Calculated properties

tetragonal calcium cadmium oxide (CaCdO2) (P4/mmm) / r²SCAN / energy above the ground-state hull: 2 meV atom⁻¹ / cohesive energy Ec: 4.46 eV per atom / crystal density: 5.74 g/cc